First-principles data

nitrogen substituting for oxygen in amorphous InGaZnO4 generated with a cooling rate of 3 K/ps (O site, d(Ga–O) = 1.89, 1.89, 1.92 Å in the defect-free cell) was studied in HSE06 (relaxed in HSE06) (remark: a learned potential made the glass; not checked against measurements, and a related check on crystals missed; one site in one model), where its reaction energy for filling the oxygen vacancy with ½N2 (charge state 0 → -1, Fermi level at the CBM, negative if favorable) equals -0.18 eV and its reaction energy for filling the oxygen vacancy with ½N2 (charge state +2 → -1, Fermi level at the CBM, negative if favorable) equals 1.32 eV. N on O's site in amorphous In-Zn oxide (In:Zn = 2:1) (mean over sites) was studied in DFT (r2SCAN) (remark: a learned potential made the glass; not checked against measurements, and a related check on crystals missed; the sites that gave a value needn't be typical), where its reaction energy for filling the oxygen vacancy with ½N2 (charge state 0 → -1, Fermi level at the CBM, negative if favorable) equals 1.30 eV. substitutional N on the O site in amorphous In-Ga-O (In:Ga = 1:2) (O site, first coordination shell in the undefected structure: 2 Ga (1.84, 1.88 Å) + 1 In (2.17 Å)) was studied in HSE06 (relaxed in HSE06) (remark: a learned potential made the glass; not checked against measurements, and a related check on crystals missed; one site in one model), where its reaction energy for filling the oxygen vacancy with ½N2 (charge state 0 → -1, Fermi level at the CBM, negative if favorable) equals -0.44 eV and its reaction energy for filling the oxygen vacancy with ½N2 (charge state +2 → -1, Fermi level at the CBM, negative if favorable) equals 0.87 eV. substitutional N on the O site in amorphous In-Ga-O (In:Ga = 2:1) (O site with d(O–Ga) = 1.90 Å and d(O–In) = 2.03, 2.18 Å in the defect-free cell) was studied in DD-PBE0 (remark: a learned potential made the glass; not checked against measurements, and a related check on crystals missed; one site in one model), where its reaction energy for filling the oxygen vacancy with ½N2 (charge state 0 → -1, Fermi level at the CBM, negative if favorable) equals 1.21 eV and its reaction energy for filling the oxygen vacancy with ½N2 (charge state +2 → -1, Fermi level at the CBM, negative if favorable) equals 0.94 eV. Within HSE06 (relaxed in HSE06), F_O in amorphous In-Ga-Zn-O (In:Ga:Zn = 1:3:6) (where the removed O had bonds to Ga (1.85 Å), Zn (1.96 and 2.05 Å) and In (2.63 Å)) (remark: a learned potential made the glass; not checked against measurements; one site in one model) is found to have a reaction energy for filling the oxygen vacancy with ½F2 (charge state 0 → +1, Fermi level at the CBM, negative if favorable) of -4.11 eV and a reaction energy for filling the oxygen vacancy with ½F2 (charge state +2 → +1, Fermi level at the CBM, negative if favorable) of -4.14 eV. Cl_O in amorphous In-Ga-Zn-O (In:Ga:Zn = 5:1:6) (on a fourfold-coordinated O site with Zn (1.94, 1.97, 2.03 Å) and In (2.10 Å) neighbors in the pristine host) was studied in HISS (remark: a learned potential made the glass; not checked against measurements; one site in one model), where its reaction energy for filling the oxygen vacancy with ½Cl2 (charge state 0 → +1, Fermi level at the CBM, negative if favorable) equals -2.00 eV and its reaction energy for filling the oxygen vacancy with ½Cl2 (charge state +2 → +1, Fermi level at the CBM, negative if favorable) equals -2.09 eV. Within DFT (r2SCAN), F_O in amorphous In-Ga-Zn-O (In:Ga:Zn = 3:2:1) (O site with Ga–O = 1.82 Å, Zn–O = 1.88 Å and In–O = 2.14 Å before defect formation) (remark: a learned potential made the glass; not checked against measurements; one site in one model) is found to have a reaction energy for filling the oxygen vacancy with ½F2 (charge state 0 → +1, Fermi level at the CBM, negative if favorable) of -4.88 eV and a reaction energy for filling the oxygen vacancy with ½F2 (charge state +2 → +1, Fermi level at the CBM, negative if favorable) of -4.48 eV. Within hybrid DFT (HSE06), F_O in amorphous In-Ga-Zn-O (In:Ga:Zn = 1:2:1) (O site, first coordination shell in the undefected structure: 2 Ga (1.82, 1.90 Å) + 1 In (2.20 Å)) (remark: a learned potential made the glass; not checked against measurements; one site in one model) is found to have a reaction energy for filling the oxygen vacancy with ½F2 (charge state 0 → +1, Fermi level at the CBM, negative if favorable) of -4.30 eV and a reaction energy for filling the oxygen vacancy with ½F2 (charge state +2 → +1, Fermi level at the CBM, negative if favorable) of -4.29 eV. Within hybrid DFT (HSE06), substitutional F on the O site in amorphous Ga-Zn-O (Ga:Zn = 5:1) (O site, first coordination shell in the undefected structure: 2 Ga (1.80, 1.83 Å) + 1 Zn (2.03 Å)) (remark: a learned potential made the glass; not checked against measurements; one site in one model) is found to have a reaction energy for filling the oxygen vacancy with ½F2 (charge state 0 → +1, Fermi level at the CBM, negative if favorable) of -3.21 eV and a reaction energy for filling the oxygen vacancy with ½F2 (charge state +2 → +1, Fermi level at the CBM, negative if favorable) of -5.11 eV. N_O in amorphous In-Ga-Zn-O (In:Ga:Zn = 1:3:2) (where the removed O had bonds to Ga (1.85 Å), In (2.06 and 2.12 Å) and Zn (2.47 Å)) was studied in HSE06 (relaxed in HSE06) (remark: a learned potential made the glass; not checked against measurements, and a related check on crystals missed; one site in one model), where its reaction energy for filling the oxygen vacancy with ½N2 (charge state 0 → -1, Fermi level at the CBM, negative if favorable) equals 0.23 eV and its reaction energy for filling the oxygen vacancy with ½N2 (charge state +2 → -1, Fermi level at the CBM, negative if favorable) equals -1.02 eV. F on O's site in amorphous Ga2O3 (at an O site originally bonded to Ga at 1.82 Å, Ga at 1.91 Å, Ga at 1.95 Å) was studied in HSE06 (relaxed in HSE06) (remark: a learned potential made the glass; not checked against measurements; one site in one model), where its reaction energy for filling the oxygen vacancy with ½F2 (charge state 0 → +1, Fermi level at the CBM, negative if favorable) equals -4.00 eV and its reaction energy for filling the oxygen vacancy with ½F2 (charge state +2 → +1, Fermi level at the CBM, negative if favorable) equals -5.02 eV. substitutional F on the O site in amorphous In-Ga-O (In:Ga = 1:1) (O site, first coordination shell in the undefected structure: 2 Ga (1.84, 1.86 Å) + 1 In (2.08 Å)) was studied in HSE06 (relaxed in HSE06) (remark: a learned potential made the glass; not checked against measurements; one site in one model), where its reaction energy for filling the oxygen vacancy with ½F2 (charge state 0 → +1, Fermi level at the CBM, negative if favorable) equals -4.39 eV and its reaction energy for filling the oxygen vacancy with ½F2 (charge state +2 → +1, Fermi level at the CBM, negative if favorable) equals -3.68 eV. substitutional N on the O site in amorphous Ga-Zn-O (Ga:Zn = 1:5) (O site with d(O–Ga) = 1.81 Å and d(O–Zn) = 1.86, 1.92 Å in the defect-free cell) was studied in hybrid DFT (HSE06) (remark: a learned potential made the glass; not checked against measurements, and a related check on crystals missed; one site in one model), where its reaction energy for filling the oxygen vacancy with ½N2 (charge state 0 → -1, Fermi level at the CBM, negative if favorable) equals 0.58 eV and its reaction energy for filling the oxygen vacancy with ½N2 (charge state +2 → -1, Fermi level at the CBM, negative if favorable) equals 0.53 eV. N_O in amorphous In-Ga-Zn-O (In:Ga:Zn = 4:1:1) (O site with d(O–Ga) = 2.07 Å and d(O–In) = 2.18, 2.19, 2.20 Å in the defect-free cell) was studied in hybrid DFT (HSE06) (remark: a learned potential made the glass; not checked against measurements, and a related check on crystals missed; one site in one model), where its reaction energy for filling the oxygen vacancy with ½N2 (charge state +2 → -1, Fermi level at the CBM, negative if favorable) equals 2.04 eV. Within DD-PBE0, N_O in amorphous In-Ga-Zn-O (In:Ga:Zn = 1:1:4) (O site, first coordination shell in the undefected structure: 2 Ga (1.85, 1.85 Å) + 1 Zn (1.92 Å)) (remark: a learned potential made the glass; not checked against measurements, and a related check on crystals missed; one site in one model) is found to have a reaction energy for filling the oxygen vacancy with ½N2 (charge state 0 → -1, Fermi level at the CBM, negative if favorable) of -0.88 eV and a reaction energy for filling the oxygen vacancy with ½N2 (charge state +2 → -1, Fermi level at the CBM, negative if favorable) of -1.93 eV. Within DFT (r2SCAN), N_O in amorphous In-Ga-Zn-O (In:Ga:Zn = 10:1:1) (site: O, original coordination: 4 In (2.09, 2.15, 2.26, 2.42 Å)) (remark: a learned potential made the glass; not checked against measurements, and a related check on crystals missed; one site in one model) is found to have a reaction energy for filling the oxygen vacancy with ½N2 (charge state 0 → -1, Fermi level at the CBM, negative if favorable) of 0.93 eV and a reaction energy for filling the oxygen vacancy with ½N2 (charge state +2 → -1, Fermi level at the CBM, negative if favorable) of 1.53 eV. F_O in amorphous In-Ga-Zn-O (In:Ga:Zn = 2:3:1) (O site, first coordination shell in the undefected structure: 2 Ga (1.85, 2.02 Å) + 1 In (2.09 Å)) was studied in DD-PBE0 (remark: a learned potential made the glass; not checked against measurements; one site in one model), where its reaction energy for filling the oxygen vacancy with ½F2 (charge state 0 → +1, Fermi level at the CBM, negative if favorable) equals -4.11 eV and its reaction energy for filling the oxygen vacancy with ½F2 (charge state +2 → +1, Fermi level at the CBM, negative if favorable) equals -4.62 eV. substitutional N on the O site in amorphous In-Zn-O (In:Zn = 1:3) (on a fourfold-coordinated O site with Zn (1.93, 2.02, 2.03 Å) and In (2.11 Å) neighbors in the pristine host) was studied in DFT (r2SCAN) (remark: a learned potential made the glass; not checked against measurements, and a related check on crystals missed; one site in one model), where its reaction energy for filling the oxygen vacancy with ½N2 (charge state 0 → -1, Fermi level at the CBM, negative if favorable) equals 0.41 eV and its reaction energy for filling the oxygen vacancy with ½N2 (charge state +2 → -1, Fermi level at the CBM, negative if favorable) equals 0.65 eV. Within DD-PBE0, N on O's site in amorphous In2O3 (at an O site originally bonded to In at 2.12 Å, In at 2.13 Å, In at 2.26 Å, In at 2.36 Å) (remark: a learned potential made the glass; not checked against measurements, and a related check on crystals missed; one site in one model) is found to have a reaction energy for filling the oxygen vacancy with ½N2 (charge state 0 → -1, Fermi level at the CBM, negative if favorable) of 0.67 eV and a reaction energy for filling the oxygen vacancy with ½N2 (charge state +2 → -1, Fermi level at the CBM, negative if favorable) of 0.57 eV. substitutional N on the O site in amorphous Ga-Zn-O (Ga:Zn = 2:1) (O site, defect-free cell: d(O–Ga) = 1.94, 2.13 Å, d(O–Zn) = 1.97, 1.98 Å) was studied in HSE06 (relaxed in HSE06) (remark: a learned potential made the glass; not checked against measurements, and a related check on crystals missed; one site in one model), where its reaction energy for filling the oxygen vacancy with ½N2 (charge state 0 → -1, Fermi level at the CBM, negative if favorable) equals -1.25 eV and its reaction energy for filling the oxygen vacancy with ½N2 (charge state +2 → -1, Fermi level at the CBM, negative if favorable) equals -2.04 eV. F on O's site in amorphous Ga-Zn oxide (Ga:Zn = 1:2) (at an O site originally bonded to Ga at 1.85 Å, Zn at 1.97 Å, Zn at 2.02 Å, Zn at 2.12 Å) was studied in DD-PBE0 (remark: a learned potential made the glass; not checked against measurements; one site in one model), where its reaction energy for filling the oxygen vacancy with ½F2 (charge state 0 → +1, Fermi level at the CBM, negative if favorable) equals -3.91 eV and its reaction energy for filling the oxygen vacancy with ½F2 (charge state +2 → +1, Fermi level at the CBM, negative if favorable) equals -5.58 eV. Within DFT (r2SCAN), Cl_O in amorphous In-Ga-Zn-O (In:Ga:Zn = 2:1:1) (O site, d(In–O) = 2.02, 2.06, 2.12 Å in the defect-free cell) (remark: a learned potential made the glass; not checked against measurements; one site in one model) is found to have a reaction energy for filling the oxygen vacancy with ½Cl2 (charge state 0 → +1, Fermi level at the CBM, negative if favorable) of -1.05 eV and a reaction energy for filling the oxygen vacancy with ½Cl2 (charge state +2 → +1, Fermi level at the CBM, negative if favorable) of -1.24 eV. Within hybrid DFT (HSE06), N_O in amorphous In-Ga-Zn-O (In:Ga:Zn = 1:4:1) (O site, first coordination shell in the undefected structure: 2 Ga (1.83, 1.87 Å) + 1 In (2.25 Å)) (remark: a learned potential made the glass; not checked against measurements, and a related check on crystals missed; one site in one model) is found to have a reaction energy for filling the oxygen vacancy with ½N2 (charge state 0 → -1, Fermi level at the CBM, negative if favorable) of -0.26 eV and a reaction energy for filling the oxygen vacancy with ½N2 (charge state +2 → -1, Fermi level at the CBM, negative if favorable) of -1.11 eV. F on O's site in amorphous In-Ga-Zn oxide (In:Ga:Zn = 1:1:2) (at an O site originally bonded to Zn at 1.94 Å, Zn at 2.00 Å, In at 2.12 Å, Ga at 2.14 Å) was studied in DFT (r2SCAN) (remark: a learned potential made the glass; not checked against measurements; one site in one model; includes a lasting rearrangement of the glass), where its reaction energy for filling the oxygen vacancy with ½F2 (charge state 0 → +1, Fermi level at the CBM, negative if favorable) equals -4.33 eV and its reaction energy for filling the oxygen vacancy with ½F2 (charge state +2 → +1, Fermi level at the CBM, negative if favorable) equals -5.00 eV. Within HISS, F on O's site in amorphous In-Ga-Zn oxide (In:Ga:Zn = 4:2:3) (at an O site originally bonded to In at 2.05 Å, In at 2.10 Å, In at 2.11 Å) (remark: a learned potential made the glass; not checked against measurements; one site in one model) is found to have a reaction energy for filling the oxygen vacancy with ½F2 (charge state 0 → +1, Fermi level at the CBM, negative if favorable) of -4.24 eV and a reaction energy for filling the oxygen vacancy with ½F2 (charge state +2 → +1, Fermi level at the CBM, negative if favorable) of -5.56 eV. substitutional N on the O site in amorphous In-Zn-O (In:Zn = 1:5) (on a fourfold-coordinated O site with Zn (2.02, 2.04, 2.05 Å) and In (2.30 Å) neighbors in the pristine host) was studied in HISS (remark: a learned potential made the glass; not checked against measurements, and a related check on crystals missed; one site in one model), where its reaction energy for filling the oxygen vacancy with ½N2 (charge state 0 → -1, Fermi level at the CBM, negative if favorable) equals -0.52 eV and its reaction energy for filling the oxygen vacancy with ½N2 (charge state +2 → -1, Fermi level at the CBM, negative if favorable) equals -0.85 eV. Within DFT (r2SCAN), N on O's site in amorphous In-Ga-Zn oxide (In:Ga:Zn = 2:1:3) (at an O site originally bonded to Zn at 1.98 Å, Zn at 2.08 Å, In at 2.17 Å, In at 2.22 Å) (remark: a learned potential made the glass; not checked against measurements, and a related check on crystals missed; one site in one model) is found to have a reaction energy for filling the oxygen vacancy with ½N2 (charge state 0 → -1, Fermi level at the CBM, negative if favorable) of 0.33 eV and a reaction energy for filling the oxygen vacancy with ½N2 (charge state +2 → -1, Fermi level at the CBM, negative if favorable) of 1.09 eV. Within DFT (r2SCAN), N_O in amorphous In-Ga-Zn-O (In:Ga:Zn = 2:1:2) (O site, first coordination shell in the undefected structure: 2 Ga (1.82, 1.85 Å) + 1 Zn (1.98 Å)) (remark: a learned potential made the glass; not checked against measurements, and a related check on crystals missed; one site in one model) is found to have a reaction energy for filling the oxygen vacancy with ½N2 (charge state 0 → -1, Fermi level at the CBM, negative if favorable) of 0.35 eV and a reaction energy for filling the oxygen vacancy with ½N2 (charge state +2 → -1, Fermi level at the CBM, negative if favorable) of 1.15 eV. F_O in amorphous In-Ga-Zn-O (In:Ga:Zn = 5:1:3) (O site with d(O–Zn) = 2.06 Å and d(O–In) = 2.09, 2.12, 2.46 Å in the defect-free cell) was studied in hybrid DFT (HSE06) (remark: a learned potential made the glass; not checked against measurements; one site in one model), where its reaction energy for filling the oxygen vacancy with ½F2 (charge state 0 → +1, Fermi level at the CBM, negative if favorable) equals -4.52 eV. substitutional N on the O site in amorphous In-Zn-O (In:Zn = 1:1) (average over sites) was studied in hybrid DFT (HSE06) (remark: a learned potential made the glass; not checked against measurements, and a related check on crystals missed), where its reaction energy for filling the oxygen vacancy with ½N2 (charge state 0 → -1, Fermi level at the CBM, negative if favorable) equals 1.05 eV and its reaction energy for filling the oxygen vacancy with ½N2 (charge state +2 → -1, Fermi level at the CBM, negative if favorable) equals 1.40 eV. Within DFT (r2SCAN), substitutional F on the O site in amorphous In-Zn-O (In:Zn = 5:1) (O site, d(In–O) = 2.06, 2.13, 2.24 Å in the defect-free cell) (remark: a learned potential made the glass; not checked against measurements; one site in one model) is found to have a reaction energy for filling the oxygen vacancy with ½F2 (charge state 0 → +1, Fermi level at the CBM, negative if favorable) of -5.24 eV. F_O in amorphous In-Ga-Zn-O (In:Ga:Zn = 3:1:1) (O site, d(In–O) = 2.03, 2.06, 2.09 Å in the defect-free cell) was studied in HISS (remark: a learned potential made the glass; not checked against measurements; one site in one model), where its reaction energy for filling the oxygen vacancy with ½F2 (charge state 0 → +1, Fermi level at the CBM, negative if favorable) equals -4.65 eV and its reaction energy for filling the oxygen vacancy with ½F2 (charge state +2 → +1, Fermi level at the CBM, negative if favorable) equals -5.02 eV.